{"compound": "YTaAg2Cu8", "space_group": "R3m", "system": "-1% biaxial strain in the (0001) plane", "method": "DFT-r2SCAN", "theoretical bandgap [eV]": 0.00}
{"compound": "B2 CoGa", "space_group": "No. 221", "system": "(110) plane strained biaxially by +1%", "method": "DFT-PBE", "mass per unit volume [g/cm³]": 8.825, "avg. NN distance r_NN [angstrom]": 2.491, "shortest center-to-vertex distance in the Ga coordination polyhedron [angstrom]": 2.491, "longest center-to-vertex distance in the Ga coordination polyhedron [angstrom]": 2.520, "strain along the (110) plane normal [%]": -0.793}
{"compound": "tetragonal Li2CdSiSe4", "space_group": "No. 82", "system": "(001) plane strained biaxially by +2.4%", "method": "DFT (LDA)", "reciprocal of the direction-averaged inverse hole effective mass [m₀]": 0.785}
{"compound": "rhombohedral PtSiCSn", "space_group": "No. 160", "system": "at a pressure of 8 GPa", "method": "r2SCAN+rVV10", "lowest Γ-point phonon frequency excluding acoustic modes (imaginary reported as negative) [cm-1]": 97.41}